| compound | symmetry | case | functional | result |
|---|---|---|---|---|
| KTlInTaSe4 | I222 | - | HSE06 | calculated smallest direct gap 2.674 eV |
| Sc3Hf2AlRh6 | Immm | -2.4% biaxial strain in the (010) plane | LDA | N(E) within ~0.4 eV of EF 0.586 states/eV per atom |
| MgLa₂Ag | Fm3̄m | - | PBEsol | ΔEf -0.10 eV/atom |
| MgCuTe₂ | Amm2 | - | PBEsol | lowest zone-centre optic mode frequency (negative when imaginary) 64.13 1/cm; electron-phonon coupling constant λ 0.541; 300 K electron mean free path 4.022 nm |